Simulation summary

| Compound | Space group | Functional | Result |
|---|---|---|---|
| cerium monosilicide | Pnma, orthorhombic | DFT-r2SCAN | ε2 at 3 eV excluding the intraband (Drude) term 15; ε2 at 5 eV excluding the intraband (Drude) term 9.1 |
| GaS2Sn | I4/mcm, tetragonal | DFT-r2SCAN | E_form -0.53 eV per atom |
| AgAsIn2S2 | I-4m2, tetragonal | r²SCAN+rVV10 shifted to the HSE06 gap | refractive index perpendicular to the c axis at 589 nm 2.84; refractive index along the c axis at 589 nm 2.93 |
| FrNbSe3 | P63mc, hexagonal | r²SCAN+rVV10 | average Bader volume of Fr 40.0 Å³; average Bader volume of Nb 13.3 Å³; average Bader volume of Se 34.2 Å³ |
| AgBa2Bi4Pt3 | P-4m2, tetragonal | r²SCAN+rVV10 | 450 nm reflectance 45 %; 550 nm reflectance 41 %; 633 nm reflectance 42 %; 650 nm reflectance 44 % |
| CoGeMgO4 | Imma, orthorhombic | r²SCAN+U | electron effective mass m* 0.38 m_0 |
| Ac2H2TeS | P-3m1 | DFT-r2SCAN | electron effective mass in the ab plane 0.33 m_0; electron effective mass along the c axis 0.50 m_0 |
| CoPRu | P4/nmm, tetragonal | DFT-r2SCAN | saturation magnetic polarisation Js 0.61 T; spin polarisation at the Fermi level -42 % |
| CF5La3 | C2/c, monoclinic | DFT-r2SCAN | number of electrons in occupied 2p states per F atom 5.5; occupied F 2p band center relative to the valence band maximum -6.31 eV |
| Np2Pt3Rh3 | Pmmm, orthorhombic | DFT-r2SCAN | distance between the nearest neptunium and rhodium atoms 2.85 Å; nearest-neighbour Pt–Pt distance 2.85 Å; distance between the nearest rhodium and platinum atoms 2.85 Å |
| P4S3Y8 | C2/m, monoclinic | DFT-r2SCAN | E_form -1.96 eV per atom |
| Cr2MgPd8 | C2/m, monoclinic | DFT-r2SCAN | Mg-site Vzz -0.32 ×10²¹ V/m²; ηQ(Mg) 0.47; Mg quadrupolar coupling magnitude 1.56 MHz; highest nuclear quadrupole resonance frequency of magnesium 0.450 MHz; Cr-site Vzz 1.30 ×10²¹ V/m²; ηQ(Cr) 0.59 |